First-principles data

crystal & space group & case & method & mean outward shift of the defect site's first shell of neighbours [Å] & largest shift of a host atom [Å] \\
\hline
HfZrTi2N4 (hafnium zirconium titanium nitride) & Pmmm, no. 47 & neutral Zr-site vacancy (V_{Zr}), periodic cell with 32 atoms & GGA-PBEsol & -0.001 & 0.096 \\
Pt3Al & P4/mbm & neutral Pt vacancy (site 2 of 3), 32-atom cell & GGA-PBEsol & -0.043 & 0.058 \\